First-principles data

| Compound | System | Theory | Remark | Result |
|---|---|---|---|---|
| amorphous multicomponent oxide with In, Ga and Zn cations in a mole ratio of 2:1:1 | O atom (neighbours Zn at 1.89 Å (which has 4 O), Zn at 1.96 Å (4 O), In at 2.09 Å (5 O), Zn at 2.19 Å (5 O); 2.5 Å from the defect) at an O vacancy (charge +2; the missing O was bonded to 3 In and 1 Zn; nearest metals In at 2.1 Å, In at 2.4 Å, Zn at 2.5 Å, In at 2.8 Å and Zn at 3.1 Å), 1 eV broadening, energy scale calibrated to ZnO's measured peak | r2SCAN with half a core hole | such values missed their lab check; a learned potential made the glass; includes a lasting rearrangement of the glass | O K-edge onset energy (σ = 0.25 Mb) 531.78 eV; O K-edge absorption centroid position in the 528–548 eV window 538.93 eV; energy position of peak 1 of 5 in the O K-edge X-ray absorption near-edge structure 535.4 eV; energy position of oxygen K-edge XANES peak 2 of 5 537.5 eV; photon energy at the 3rd of 5 O K-edge absorption maxima 540.3 eV; O K-edge XAS peak position (4th of 5 peaks) 544.3 eV |
| amorphous multicomponent oxide with In, Ga and Zn cations in a mole ratio of 1:2:1 | O atom (of a hydroxyl; neighbours Ga at 1.87 Å (which has 4 O), In at 2.13 Å (5 O); H at 1.001 Å; 1.0 Å from the defect) at interstitial H (charge +1; as a hydroxyl; nearest metals In at 2.5 Å, Ga at 2.5 Å, In at 2.6 Å, Ga at 3.0 Å and Ga at 3.0 Å), 1 eV broadening, energy scale calibrated to ZnO's measured peak | r2SCAN with a full core hole | such values missed their lab check; a learned potential made the glass; includes a lasting rearrangement of the glass | O K-edge onset energy (σ = 0.25 Mb) 533.61 eV; O K-edge absorption centroid position in the 528–548 eV window 539.56 eV; energy position of peak 1 of 2 in the O K-edge X-ray absorption near-edge structure 534.8 eV; energy position of oxygen K-edge XANES peak 2 of 2 538.3 eV |
| amorphous-phase In2O3 | O atom (neighbours In at 2.03 Å (which has 6 O), In at 2.06 Å (5 O), In at 2.11 Å (6 O)), defect-free, quenched sample 3, 1 eV broadening, energy scale calibrated to ZnO's measured peak | LAK with a full core hole on r2SCAN geometries | such values missed their lab check; a learned potential made the glass | O K-edge onset energy (σ = 0.25 Mb) 531.13 eV; O K-edge absorption centroid position in the 528–548 eV window 538.26 eV; energy position of peak 1 of 3 in the O K-edge X-ray absorption near-edge structure 534.7 eV; energy position of oxygen K-edge XANES peak 2 of 3 538.9 eV; photon energy at the 3rd of 3 O K-edge absorption maxima 541.3 eV |
| amorphous In-Ga-Zn oxide (In:Ga:Zn = 2:1:2) | O atom (neighbours In at 2.09 Å (which has 5 O), In at 2.12 Å (4 O), In at 2.23 Å (6 O), In at 2.47 Å (7 O); 2.52 Å from the defect) at an O vacancy (charge 0; the missing O was bonded to 3 In; nearest metals In at 1.8 Å, In at 1.9 Å, In at 2.5 Å, In at 3.2 Å and Zn at 3.5 Å), 1 eV broadening, energy scale calibrated to ZnO's measured peak | r2SCAN with a full core hole | such values missed their lab check; a learned potential made the glass | O K-edge onset energy (σ = 0.25 Mb) 531.30 eV; O K-edge absorption centroid position in the 528–548 eV window 538.23 eV; energy position of peak 1 of 3 in the O K-edge X-ray absorption near-edge structure 533.6 eV; energy position of oxygen K-edge XANES peak 2 of 3 538.8 eV; photon energy at the 3rd of 3 O K-edge absorption maxima 543.4 eV |
| amorphous multicomponent oxide with In, Ga and Zn cations in a mole ratio of 5:1:6 | O atom (neighbours Ga at 1.91 Å (which has 4 O), Zn at 2.01 Å (4 O), In at 2.26 Å (5 O), In at 2.28 Å (5 O); 2.14 Å from the defect) at an O vacancy (charge +2; the missing O was bonded to 1 In, 1 Ga and 2 Zn; nearest metals Zn at 2.0 Å, Ga at 2.1 Å, In at 2.3 Å, Zn at 2.8 Å and Zn at 3.0 Å), 1 eV broadening, energy scale calibrated to ZnO's measured peak | LAK with a full core hole on r2SCAN geometries | such values missed their lab check; a learned potential made the glass | O K-edge onset energy (σ = 0.25 Mb) 531.80 eV; O K-edge absorption centroid position in the 528–548 eV window 538.36 eV; energy position of peak 1 of 2 in the O K-edge X-ray absorption near-edge structure 534.1 eV; energy position of oxygen K-edge XANES peak 2 of 2 538.8 eV |
| amorphous InGaZnO4 of low density (5.53 g/cm³) | O atom (of a hydroxyl; neighbours Ga at 1.91 Å (which has 4 O), Zn at 2.01 Å (4 O), In at 2.41 Å (6 O); H at 0.996 Å; 1.0 Å from the defect) at interstitial H (charge +1; as a hydroxyl; nearest metals Zn at 2.4 Å, Ga at 2.5 Å, Ga at 2.5 Å, In at 2.6 Å and In at 3.0 Å), 1 eV broadening, energy scale calibrated to ZnO's measured peak | r2SCAN with a full core hole | such values missed their lab check; a learned potential made the glass | O K-edge onset energy (σ = 0.25 Mb) 534.05 eV; O K-edge absorption centroid position in the 528–548 eV window 539.74 eV; energy position of peak 1 of 3 in the O K-edge X-ray absorption near-edge structure 535.4 eV; energy position of oxygen K-edge XANES peak 2 of 3 538.4 eV; photon energy at the 3rd of 3 O K-edge absorption maxima 540.9 eV |
| amorphous-phase Ga2O3 | O atom (neighbours Ga at 1.82 Å (which has 4 O), Ga at 1.90 Å (5 O), Ga at 1.97 Å (5 O)), defect-free, quenched sample 3, 1 eV broadening, energy scale calibrated to ZnO's measured peak | r2SCAN with a full core hole | such values missed their lab check; a learned potential made the glass | O K-edge onset energy (σ = 0.25 Mb) 532.68 eV; O K-edge absorption centroid position in the 528–548 eV window 538.91 eV; energy position of peak 1 of 3 in the O K-edge X-ray absorption near-edge structure 534.9 eV; energy position of oxygen K-edge XANES peak 2 of 3 538.5 eV; photon energy at the 3rd of 3 O K-edge absorption maxima 541.5 eV |
| amorphous In-Zn-O with In:Zn = 1:1 | random O atom, defect-free | r2SCAN with half a core hole | such values missed their lab check; a learned potential made the glass | photon energy at which the O K-edge absorption cross-section rises to 0.25 Mb (mean of 32 sites, 1 eV broadening, calibrated on the experimental ZnO peak) 531.43 eV; lowest O K-edge XAS onset energy among 32 sites (at a cross section of 0.25 Mb, broadened by 1 eV, aligned to the experimental ZnO peak) 530.56 eV; oxygen K-edge X-ray absorption threshold, highest of 32 sites, taken where the cross section reaches 0.25 Mb with 1 eV broadening and calibration against the measured peak of ZnO 532.22 eV; standard deviation (1σ) of the O K-edge absorption onset over 32 sites 0.42 eV; O K-edge XANES onset at 0.25 Mb (mean of the 10 sites with 2 In and 2 Zn nearest neighbours, broadened by 1 eV, energy scale aligned to the measured ZnO peak) 531.69 eV; O K-edge XANES onset at 0.25 Mb (mean of the 9 sites with 3 In and 1 Zn nearest neighbours, broadened by 1 eV, energy scale aligned to the measured ZnO peak) 531.36 eV |
| amorphous In-Zn-O with In:Zn = 1:3 | O atom (neighbours Zn at 1.92 Å (which has 4 O), In at 2.23 Å (6 O), In at 2.24 Å (5 O), In at 2.38 Å (6 O)), defect-free, quenched sample 2, 1 eV broadening, energy scale calibrated to ZnO's measured peak | r2SCAN with half a core hole | such values missed their lab check; a learned potential made the glass | O K-edge onset energy (σ = 0.25 Mb) 531.34 eV; O K-edge absorption centroid position in the 528–548 eV window 538.15 eV; energy position of peak 1 of 2 in the O K-edge X-ray absorption near-edge structure 533.3 eV; energy position of oxygen K-edge XANES peak 2 of 2 538.1 eV |
| amorphous In-Ga-O with In:Ga = 1:1 | O atom (neighbours Ga at 1.84 Å (which has 4 O), Ga at 1.86 Å (4 O), In at 2.17 Å (5 O)), defect-free, quenched sample 3, 1 eV broadening, energy scale calibrated to ZnO's measured peak | LAK with a full core hole on r2SCAN geometries | such values missed their lab check; a learned potential made the glass | O K-edge onset energy (σ = 0.25 Mb) 532.34 eV; O K-edge absorption centroid position in the 528–548 eV window 538.55 eV; energy position of peak 1 of 2 in the O K-edge X-ray absorption near-edge structure 534.3 eV; energy position of oxygen K-edge XANES peak 2 of 2 540.0 eV |
| amorphous multicomponent oxide with In, Ga and Zn cations in a mole ratio of 1:3:2 | O atom (neighbours Ga at 1.90 Å (which has 3 O), Ga at 1.91 Å (4 O), Zn at 2.17 Å (5 O), In at 2.19 Å (5 O); 2.96 Å from the defect) at an O vacancy (charge 0; the missing O was bonded to 1 In and 2 Ga; nearest metals Ga at 1.5 Å, Ga at 1.6 Å, In at 2.7 Å, Zn at 3.3 Å and In at 3.5 Å), 1 eV broadening, energy scale calibrated to ZnO's measured peak | LAK with a full core hole on r2SCAN geometries | such values missed their lab check; a learned potential made the glass | O K-edge onset energy (σ = 0.25 Mb) 532.47 eV; O K-edge absorption centroid position in the 528–548 eV window 538.75 eV; energy position of peak 1 of 2 in the O K-edge X-ray absorption near-edge structure 537.5 eV; energy position of oxygen K-edge XANES peak 2 of 2 545.5 eV |
| amorphous multicomponent oxide with In, Ga and Zn cations in a mole ratio of 3:1:2 | O atom (neighbours Ga at 1.87 Å (which has 4 O), Ga at 1.97 Å (5 O), Zn at 2.00 Å (4 O), In at 2.63 Å (6 O)), defect-free, quenched sample 4, 1 eV broadening, energy scale calibrated to ZnO's measured peak | LAK with a full core hole on r2SCAN geometries | such values missed their lab check; a learned potential made the glass | O K-edge onset energy (σ = 0.25 Mb) 532.50 eV; O K-edge absorption centroid position in the 528–548 eV window 538.79 eV; energy position of peak 1 of 2 in the O K-edge X-ray absorption near-edge structure 534.6 eV; energy position of oxygen K-edge XANES peak 2 of 2 538.2 eV |
| amorphous In-Ga oxide (In:Ga = 3:1) | O atom (neighbours In at 2.13 Å (which has 6 O), In at 2.16 Å (6 O), In at 2.16 Å (6 O), In at 2.18 Å (6 O)), defect-free, quenched sample 1, 1 eV broadening, energy scale calibrated to ZnO's measured peak | r2SCAN with a full core hole | such values missed their lab check; a learned potential made the glass | O K-edge onset energy (σ = 0.25 Mb) 532.33 eV; O K-edge absorption centroid position in the 528–548 eV window 538.23 eV; energy position of peak 1 of 2 in the O K-edge X-ray absorption near-edge structure 534.3 eV; energy position of oxygen K-edge XANES peak 2 of 2 538.5 eV |
| amorphous multicomponent oxide with In, Ga and Zn cations in a mole ratio of 1:1:2 | O atom (of a hydroxyl; neighbours In at 2.17 Å (which has 5 O), Zn at 2.26 Å (6 O), In at 2.27 Å (5 O); H at 0.971 Å; 0.97 Å from the defect) at interstitial H (charge +1; as a hydroxyl; nearest metals In at 2.5 Å, In at 2.6 Å, Zn at 2.7 Å, In at 2.8 Å and Zn at 2.8 Å), 1 eV broadening, energy scale calibrated to ZnO's measured peak | LAK with a full core hole on r2SCAN geometries | such values missed their lab check; a learned potential made the glass | O K-edge onset energy (σ = 0.25 Mb) 533.19 eV; O K-edge absorption centroid position in the 528–548 eV window 539.02 eV; energy position of peak 1 of 2 in the O K-edge X-ray absorption near-edge structure 534.9 eV; energy position of oxygen K-edge XANES peak 2 of 2 538.3 eV |
| amorphous multicomponent oxide with In, Ga and Zn cations in a mole ratio of 10:1:1 | O atom (neighbours In at 2.13 Å (which has 5 O), In at 2.16 Å (5 O), In at 2.28 Å (6 O), In at 2.42 Å (5 O); 2.72 Å from the defect) at an O vacancy (charge 0; the missing O was bonded to 4 In; nearest metals In at 1.9 Å, In at 2.1 Å, In at 2.3 Å, In at 2.3 Å and In at 3.4 Å), 1 eV broadening, energy scale calibrated to ZnO's measured peak | r2SCAN with half a core hole | such values missed their lab check; a learned potential made the glass | O K-edge onset energy (σ = 0.25 Mb) 530.68 eV; O K-edge absorption centroid position in the 528–548 eV window 537.97 eV; energy position of peak 1 of 4 in the O K-edge X-ray absorption near-edge structure 531.9 eV; energy position of oxygen K-edge XANES peak 2 of 4 535.4 eV; photon energy at the 3rd of 4 O K-edge absorption maxima 538.6 eV; O K-edge XAS peak position (4th of 4 peaks) 545.5 eV |
| amorphous In-Ga-Zn oxide (In:Ga:Zn = 5:1:3) | random O atom, defect-free | r2SCAN with half a core hole | such values missed their lab check; a learned potential made the glass | photon energy at which the O K-edge absorption cross-section rises to 0.25 Mb (mean of 32 sites, 1 eV broadening, calibrated on the experimental ZnO peak) 531.63 eV; lowest O K-edge XAS onset energy among 32 sites (at a cross section of 0.25 Mb, broadened by 1 eV, aligned to the experimental ZnO peak) 530.79 eV; oxygen K-edge X-ray absorption threshold, highest of 32 sites, taken where the cross section reaches 0.25 Mb with 1 eV broadening and calibration against the measured peak of ZnO 533.13 eV; standard deviation (1σ) of the O K-edge absorption onset over 32 sites 0.50 eV; O K-edge XANES onset at 0.25 Mb (mean of the 3 sites with 2 In and 1 Ga nearest neighbours, broadened by 1 eV, energy scale aligned to the measured ZnO peak) 531.92 eV; mean O K-edge absorption onset over the 3 sites bonded to 2 In, 1 Ga and 1 Zn (cross-section threshold 0.25 Mb, 1 eV broadening, calibrated to the measured ZnO peak) 532.17 eV |
| amorphous In-Ga-Zn oxide (In:Ga:Zn = 2:2:1) | O atom (neighbours Zn at 1.91 Å (which has 4 O), In at 2.14 Å (6 O), In at 2.18 Å (5 O), In at 2.25 Å (6 O)), defect-free, quenched sample 1, 1 eV broadening, energy scale calibrated to ZnO's measured peak | r2SCAN with a full core hole | such values missed their lab check; a learned potential made the glass | O K-edge onset energy (σ = 0.25 Mb) 531.69 eV; O K-edge absorption centroid position in the 528–548 eV window 538.68 eV; energy position of peak 1 of 3 in the O K-edge X-ray absorption near-edge structure 533.6 eV; energy position of oxygen K-edge XANES peak 2 of 3 538.5 eV; photon energy at the 3rd of 3 O K-edge absorption maxima 545.0 eV |
| amorphous multicomponent oxide with In, Ga and Zn cations in a mole ratio of 1:1:4 | O atom (neighbours Ga at 1.87 Å (which has 4 O), Ga at 2.01 Å (5 O), Zn at 2.06 Å (4 O), Zn at 2.08 Å (4 O)), defect-free, quenched sample 2, 1 eV broadening, energy scale calibrated to ZnO's measured peak | r2SCAN with a full core hole | such values missed their lab check; a learned potential made the glass | O K-edge onset energy (σ = 0.25 Mb) 533.06 eV; O K-edge absorption centroid position in the 528–548 eV window 538.49 eV; energy position of peak 1 of 2 in the O K-edge X-ray absorption near-edge structure 535.4 eV; energy position of oxygen K-edge XANES peak 2 of 2 537.1 eV |
| amorphous In-Ga-Zn oxide (In:Ga:Zn = 4:2:3) | random O atom, defect-free | r2SCAN with a full core hole | such values missed their lab check; a learned potential made the glass | photon energy at which the O K-edge absorption cross-section rises to 0.25 Mb (mean of 32 sites, 1 eV broadening, calibrated on the experimental ZnO peak) 531.85 eV; lowest O K-edge XAS onset energy among 32 sites (at a cross section of 0.25 Mb, broadened by 1 eV, aligned to the experimental ZnO peak) 531.11 eV; oxygen K-edge X-ray absorption threshold, highest of 32 sites, taken where the cross section reaches 0.25 Mb with 1 eV broadening and calibration against the measured peak of ZnO 532.85 eV; standard deviation (1σ) of the O K-edge absorption onset over 32 sites 0.49 eV; mean O K-edge absorption onset over the 3 sites bonded to 2 In, 1 Ga and 1 Zn (cross-section threshold 0.25 Mb, 1 eV broadening, calibrated to the measured ZnO peak) 531.99 eV; O K-edge XANES onset at 0.25 Mb (mean of the 3 sites with 2 In and 1 Zn nearest neighbours, broadened by 1 eV, energy scale aligned to the measured ZnO peak) 531.43 eV |
| amorphous multicomponent oxide with In, Ga and Zn cations in a mole ratio of 4:1:1 | O atom (of a hydroxyl; neighbours In at 2.22 Å (which has 6 O), In at 2.28 Å (5 O), In at 2.30 Å (5 O); H at 1.007 Å; 1.01 Å from the defect) at interstitial H (charge +1; as a hydroxyl; nearest metals In at 2.7 Å, Ga at 2.7 Å, In at 2.7 Å, In at 2.8 Å and In at 2.9 Å), 1 eV broadening, energy scale calibrated to ZnO's measured peak | LAK with a full core hole on r2SCAN geometries | such values missed their lab check; a learned potential made the glass | O K-edge onset energy (σ = 0.25 Mb) 533.29 eV; O K-edge absorption centroid position in the 528–548 eV window 539.40 eV; energy position of peak 1 of 2 in the O K-edge X-ray absorption near-edge structure 534.6 eV; energy position of oxygen K-edge XANES peak 2 of 2 539.0 eV |